DFT results

| Formula | Symmetry | Functional | Remark | Bulk modulus [GPa] |
|---|---|---|---|---|
| LaAlSeS | Pm, monoclinic | PET-OMat-S (machine-learned potential) | - | 51 |
| GaAl2Te3 | C2/m | rVV10 | - | 24 |
| Ti3CuZn2 | P4mm, tetragonal | PET-OMat-S (machine-learned potential) | - | 103 |
| HfPtAg2 | I4/mmm, tetragonal | DFT (PBEsol) | - | 169 |
| ZnIn4P4Se | R3m, rhombohedral | PET-OMat-S (machine-learned potential) | - | 57 |
| Mg2ScPd2 | C2/m, monoclinic | PET-OMAD-S (machine-learned potential) | - | 88 |
| MgCdHg2Se4 | I-42m, tetragonal | PET-OMAD-S+D3(BJ) (machine-learned potential) | - | 54 |
| VIrRh | P63/mmc | DFT (PBEsol) | - | 301 |
| Cu2ScGaSe4 | I-42m, tetragonal | DFT (PBEsol) | - | 69 |
| monoclinic V6C5 | C2/m, monoclinic | PET-OMAD-S (machine-learned potential) | - | 244 |
| Pt2CdCu | P4mm, tetragonal | PET-OMAD-S (machine-learned potential) | - | 168 |
| ScCuOSe | P4/nmm, tetragonal | DFT (PBEsol) | - | 102 |
| Ag2MgSiS3Se | Cm, monoclinic | MACE-MPA-0 (machine-learned potential) | - | 52 |
| RuNi3Si8 | Pm-3m, cubic | MACE-MPA-0 (machine-learned potential) | - | 164 |
| LiGaC | F-43m | WC | - | 129 |
| Ca3MgPAsI2 | Pm, monoclinic | r2SCAN meta-GGA | - | 32 |
| Rb4ZnAs2 | R-3m | PET-MAD-S 1.6 (machine-learned potential) | - | 15 |
| BaSrBiI | R3m, rhombohedral | PET-OMat-S (machine-learned potential) | - | 18 |
| Ti2CuAl | P4/mmm, tetragonal | EAM (force field) | doubtful: it relaxed to a cell whose proportions differ from the given one's by over 8% | 103 |
| Nowotny–Juza LiCdP | - | DFT (PBEsol) | - | 60 |
| MgSi | Pnma | DFT (PBEsol) | - | 65 |
| MgHg2Zn3S6 | Cm, monoclinic | SevenNet-0 (machine-learned potential) | - | 56 |
| Mg3Au3Ge | R-3m | DFT (PBEsol) | - | 80 |
| CsRbMg2P2 | P4mm, tetragonal | PET-MAD-S 1.6 (machine-learned potential) | - | 24 |
| SnPbGe4S2Te4 | Cm | DFT (PBEsol) | - | 43 |
| IrNi2MgB | P4/mmm, tetragonal | HSE06 hybrid DFT | - | 187 |
| VCu3 | Pm-3m, cubic | HISS | - | 102 |
| MgCdZnSe3 | Cm, monoclinic | DFT (PBEsol) | - | 54 |
| Fe6AlGaSi4 | I4/mmm, tetragonal | PET-OMat-S (machine-learned potential) | - | 211 |
| ZrIrAuZn | I-4m2, tetragonal | PET-OMat-S (machine-learned potential) | - | 159 |
| AlIn2GaPSb3 | Pm, monoclinic | MACE-MPA-0 (machine-learned potential) | - | 46 |
| ZrTiCu2Si4 | P4mm | DFT (PBEsol) | - | 144 |